DFT results

Si, interstitial fluorine atom adjacent to substitutional carbon (F_i–C_Si), charge 0, spin 1/2, about Cs symmetry, nucleus: Si with 4 Si at 2.33 to 2.39 Å, 2.39 Å from the atom with the most spin, mean of 2 alike; DD-PBE0 on HSE06 geometries (remark: this charge is never the stable one; probably depends on the cell's size; the isotropic part lacks core polarization); ²⁹Si isotropic hyperfine coupling constant: -47.6 MHz; axial spin-dipolar term b of the ²⁹Si A-tensor (A∥ = a_iso + 2b): -2.25 MHz
β-Si3N4 (P6_3/m, #176), interstitial carbon atom (C_i), charge +3, spin 1/2, about Cs symmetry, nucleus: Si with 4 N at 1.67 to 1.89 Å and 1 C at 2.18 Å, 2.18 Å from the atom with the most spin, mean of 2 alike; HSE06 (remark: the isotropic part lacks core polarization); ²⁹Si isotropic hyperfine coupling constant: -10.8 MHz; axial spin-dipolar term b of the ²⁹Si A-tensor (A∥ = a_iso + 2b): -0.59 MHz
3C-SiC (F-43m, #216), missing carbon atom (VC), 3C polytype, charge +1, spin 1/2, about Cs symmetry, nucleus: Si with 3 C at 1.86 to 1.90 Å, 3.04 Å from the atom with the most spin; PBEsol on HSE06 geometries (remark: not a gapped ground state in this method; the isotropic part lacks core polarization); ²⁹Si isotropic hyperfine coupling constant: -44.8 MHz; axial spin-dipolar term b of the ²⁹Si A-tensor (A∥ = a_iso + 2b): -6.23 MHz
alpha-quartz SiO2, vanadium substitutional on silicon, charge -1, spin 1, about C2 symmetry, nucleus: Si with 4 O at 1.58 to 1.63 Å, 3.16 Å from the atom with the most spin, mean of 2 alike, the lower in isotropic coupling's size of 2 such; PBEsol on HSE06 geometries (remark: the isotropic part lacks core polarization); ²⁹Si isotropic hyperfine coupling constant: -8.35 MHz; axial spin-dipolar term b of the ²⁹Si A-tensor (A∥ = a_iso + 2b): -0.74 MHz